Calculated properties

reaction Ti(CH3CH(CH3)O)4(g) + 9/2 [AlH(CH3)2]2(g) → Al3Ti(s) + 6 AlH2(CH3)(g) + 4 CH3C(CH3)O(g) + 4 CH3CHCH2(g) + 13/2 H2(g)
functional: ωB97M(2) with measured sublimation enthalpies and rev-vdW-DF2's formation energy of the solid
remark: the same calculation in ωB97M-V missed its lab check
reaction enthalpy ΔH at T = 298 K: 16.37 eV

SiH3CH3 adsorbed on the F-precovered Si-terminated C54-TiSi2(111) surface (15.4 F/nm²), 1.36 nm² surface supercell
functional: r²SCAN+rVV10//rev-vdW-DF2
remark: the same calculation in rev-vdW-DF2 missed its lab check on clean surfaces; the surface itself rearranges; the layer rearranges into a lower form than its reference; the layer has a lower arrangement that the search missed; may include a further rebuilding of the surface; it binds differently on the clean surface
ΔE_ads relative to the clean surface (positive = weaker adsorption): 0.19 eV

elemental silicon (Si), carbon interstitial defect (C_i), overall spin moment 1 μB when the defect charge is +1, 0 μB when it is 0
functional: DD-r²SCAN
remark: from an extrapolated curve; such barriers missed their lab check, and real ones can be far lower
classical activation energy for hole capture at charge 0, from the CC diagram: 0.16 eV

amorphous InGaZnO_x (In/Ga/Zn molar ratio 1/1/4), In atom (with a share of the trapped electrons; neighbours O at 2.18, 2.22, 2.37 and 2.41 Å; nearest metal Zn at 2.70 Å; 1.45 Å from the defect) at an O vacancy with one H 3.0 Å away (charge -1; as H on metal; the missing O was bonded to 1 In and 2 Zn; the metals nearest to the vacant site are In at 1.5 Å, Zn at 1.7 Å, Zn at 2.6 Å, Ga at 3.1 Å and Zn at 3.1 Å)
functional: HSE06 on r²SCAN geometries
remark: such values missed their lab check, which had only other elements; a learned potential made the glass; metals trap two of the electrons, and in HSE06 such forms are almost never as stable as charge +1
¹¹⁵In NQCC (C_Q): -233 MHz
EFG asymmetry parameter η: 0.43

magnesium at a Σ19 [1-10](116) symmetrical tilt grain boundary in body-centered cubic molybdenum, solute coverage 1.63 atoms/nm²
functional: DFT-r2SCAN
remark: this method missed its lab check
segregation energy at the most favorable segregation site, referenced to the lowest-energy bulk Mo site (negative means segregation is favorable): -0.99 eV

a-GaZnO (Ga:Zn = 1:1), Ga atom (with a share of the trapped electrons; neighbours O at 1.87, 1.90 and 1.92 Å; nearest metal Zn at 2.32 Å; 4.51 Å from the defect) at interstitial H (charge -1; as a hydroxyl; nearest metals Zn at 2.3 Å, Zn at 2.4 Å, Ga at 2.6 Å, Zn at 2.9 Å and Ga at 2.9 Å)
functional: DFT-r2SCAN
remark: not checked against measurements; a learned potential made the glass; metals trap two of the electrons; includes a lasting rearrangement of the glass; without the cell's charged background, about 0.2 eV higher per unit of positive charge; with the core hole its sign may differ
initial-state ΔBE(Ga 1s) vs. the Ga mean in the defect-free film: -0.08 eV
initial-state gallium 1s core-electron binding energy minus that of the same atom without the defect: 0.36 eV

a Ga vacancy near the interface of HfO2 on GaN(0001), 1.6 Å into the GaN from interface 2, the N face, (000-1), of GaN against HfO2, at a site bonded to 4 N, Fermi level at the VBM of GaN, against α-Ga
functional: HISS
remark: one site in one model; the defect moves or rebonds away from this site; includes a wider rearrangement of the stack; not converged with the cell's size; a hybrid's energy for a metal is a doubtful reference; not checked against measurements
E^f (q = +4): -3.26 eV

clean m-HfO2(-111), surface Hf atom (bonded to 6 O, and to Cl of the adsorbate; 1.4 Å below the adsorbate-free surface's top heavy atom; one of 4 alike) beside reacted WCl6 (split into Cl5W (on Hf and O) and Cl (on Hf)), coverage 0.76 × 10¹⁴ cm⁻²
functional: r²SCAN+rVV10
remark: other products may be lower
shortest Hf–O bond length: 2.05 Å
longest Hf-O bond distance: 2.15 Å
bond length between surface Hf and adsorbate Cl: 2.66 Å

bare β-Ga2O3(010), reacted GaEt3 (split into C4H10Ga (on O) and C2H5 (on Ga)), coverage 0.73 per nm²
functional: r²SCAN on r²SCAN+rVV10 geometries
remark: the surface is metastable, as it has a lower form; other products may be lower
adsorbate-induced vacuum level shift relative to the adsorbate-free surface: -0.73 eV

Si(001)-2×1, clean, simulated with four surface dimers per cell, neutral Pb atom on Si's site, surface cell area 1.18 nm²
functional: rev-vdW-DF2//r²SCAN+rVV10
remark: r2SCAN+rVV10 missed its lab check
layer-9-to-layer-6 segregation energy, negative values favour segregation: -0.04 eV

zinc-blende SiGe (space group F-43m), interstitial Mn, an ordered alloy, charge +1, spin 2, about C3v symmetry, nucleus: Si with 4 Ge at 2.39 to 2.46 Å and 1 Mn at 2.52 Å, 2.52 Å from the atom with the most spin, mean of 3 alike
functional: DFT-HSE06
remark: the isotropic part lacks core polarization
eigenvalue of A(²⁹Si) closest to zero: 4.53 MHz
intermediate-magnitude principal value of the ²⁹Si hyperfine tensor: 4.82 MHz
silicon-29 hyperfine interaction along the principal axis of strongest coupling: 7.37 MHz

thermal ALD of MoSi2 on Si-terminated hexagonal MoSi2(10-11) from MoO2Br2, then SiCl4, then H2, doses: 10 Pa for 2 s then 100 Pa for 10 s then 100 Pa for 10 s, with 5 s purges
functional: a mean-field microkinetic model on RPBE//rev-vdW-DF2 (worse than guessing on published processes)
remark: this model missed its lab check; some by-products' volatility is assumed; saturation is unsure, as dense layers rebuild the surface; no growth of MoSi2, with solid SiO2 favoured; that may be false, as this functional puts deposition too far uphill
net Mo deposition per ALD cycle at 400 °C: 0.00 atoms/nm²
net Si deposition per ALD cycle at 400 °C: 0.00 atoms/nm²

Me-amd adsorbed on Ru(10-15) precovered with 23.6 B per nm², 1.69 nm² cell, Me-amd: N,N'-dimethylacetamidinate
functional: r²SCAN+rVV10//rev-vdW-DF2
remark: the same calculation in rev-vdW-DF2 missed its lab check on clean surfaces; the search may have missed a lower arrangement of the layer; the clean surface's cell may differ in width
ΔE_ads relative to the clean surface (positive = weaker adsorption): -0.48 eV

SiO2 glass with six Si atoms per OH group (represented by Si36O75H6), reaction Si-OH + HBr → Si-Br + H2O of one molecule with one Si-OH bond, at a representative 1.61 Å Si–O bond, with the attacked Si coordinated by 4 O, and the leaving O by 1 H and 1 Si at 121° to that bond
functional: r²SCAN+rVV10
remark: barely checked against measurements; the glass is a bond-switching model; probably about 0.2 eV too low, to judge by coupled cluster on molecules; the highest of 2 saddles; includes a lasting rearrangement of the glass; a higher saddle may lie on the way
reaction barrier measured from the free molecule and the empty glass: 0.97 eV

θ-Al2O3 (space group C2/m), Sn migration by the interstitial mechanism, path: the lowest for long-range travel along one line, charge 0
functional: DFT-r2SCAN
remark: a rival form or path lies close; it may have changed its form; not checked against measurements
hopping barrier for (001) biaxial strain of +2%: 0.449 eV

a-InGaO (In:Ga = 1:5), Ga atom (with a share of the trapped electrons; neighbours O at 1.91, 1.94 and 1.95 Å; nearest metal Ga at 2.43 Å; 1.55 Å from the defect) at an O vacancy with one H 2.9 Å away (charge -1; as H on metal; the missing O was bonded to 4 Ga; the metals nearest to the vacant site are Ga at 1.4 Å, Ga at 1.5 Å, Ga at 2.4 Å, Ga at 3.5 Å and Ga at 3.8 Å)
functional: LAK on r²SCAN geometries
remark: such values missed their lab check; a learned potential made the glass; metals trap two of the electrons, and in HSE06 such forms are almost never as stable as charge +1
NQCC C_Q for Ga-71: -26.6 MHz
EFG asymmetry parameter η: 0.07

H_i point defect near the interface of a-HfO2 on a-In2O3, depth of 3.4 Å in amorphous HfO2 from interface 1, 1 O neighbor(s) in charge state +1, 2 Hf neighbor(s) in charge state -1
functional: DFT-HSE06
remark: one site in one model; shallow levels aren't counted; its depth differs with its charge
thermodynamically stable charge state for all Fermi levels in the gap of amorphous In2O3: 1 e

Al-substituting Co at the [001] symmetric tilt Σ5 (310) grain boundary in CsCl-type RhAl, 0.84 nm² per solute atom
functional: DFT-r2SCAN
remark: not checked against measurements
free-surface minus interface segregation energy per solute atom (Rice-Wang, negative = embrittling), with the most stable site on either fracture surface: 0.41 eV
segregation-induced change in ideal work of fracture per unit area, solute at its most stable site on either fracture surface: 0.08 J/m²
free-surface segregation energy ΔE_seg^FS in RhAl, relative to the solute on a substitutional bulk site, for the most stable site on either fracture surface (negative = segregation favored): 0.14 eV

aluminium arsenide (AlAs) (space group F-43m), Al PKA, single 24.8 eV recoil event, 4 As nearest neighbours, 144-atom supercell at 0 K, initial velocity ~3° from [111] and 3° from the vector to one of those neighbours, aimed to miss the As atom 2.5 Å ahead by 0.1 Å
functional: HSE06 on r²SCAN geometries
remark: not checked against measurements
maximum potential energy along the trajectory relative to the perfect crystal: 20.29 eV

HCOOH on (211)-oriented iridium with a preadsorbed MeCp density of 1.6 × 10¹⁴ cm⁻², 1.82 nm² surface supercell
functional: rev-vdW-DF2
remark: this method missed its lab check on clean surfaces
adsorption energy E_ads (negative = bound): -1.08 eV

calcium-doped wurtzite Zn0.67Mg0.33O (4.17% of cation sites), cell relaxed to zero stress, single Zn30Mg16Ca2O48 SQS, all units switched together via the layered hexagonal phase
functional: HSE06 on r²SCAN+rVV10 geometries
remark: not checked against measurements
barrier height for polarization switching: 64.9 meV per formula unit

beta-trisilicon tetranitride (space group P6_3/m), hydrogen–aluminum complex (H_i–Al_Si), total magnetic moment 0 μB for q = 0 and 1 μB for q = -1, metastable configuration at q = 0
functional: DD-r²SCAN
remark: a lower electronic state was found; one charge is never the lowest (negative U); one vibration describes it poorly; such values missed their lab check
Huang–Rhys factor in charge state 0, starting from the geometry of charge state -1: 15
effective phonon frequency ħΩ for charge state 0 in the 0/-1 configuration coordinate diagram: 338 meV
effective phonon frequency ħΩ for charge state -1 in the 0/-1 configuration coordinate diagram: 61 meV

Sn-doped GaP (F-43m, 7.7×10²⁰ cm⁻³, 3.12% of Ga sites substituted), periodic dopants in charge state q = 0, undoped lattice parameters from r2SCAN, w/o SOC
functional: TASK on r²SCAN geometries
remark: not checked against measurements; the sampled k-points may miss some valleys
E_F − E_C (undoped host with the same number of electrons in jellium): 0.225 eV

amorphous Ga-Zn oxide (Ga:Zn = 2:1), Zn atom (bonded to 4 O; 3.48 Å from the defect) at an O vacancy holding one H (charge +1; as H on metal; the missing O was bonded to 2 Ga and 1 Zn; nearest metals Ga at 1.6 Å, Zn at 1.9 Å, Ga at 2.1 Å, Zn at 3.4 Å and Zn at 3.7 Å)
functional: DFT-r2SCAN
remark: such values missed their lab check; a learned potential made the glass
⁶⁷Zn quadrupolar coupling constant C_Q: 36.0 MHz
EFG asymmetry parameter η: 0.62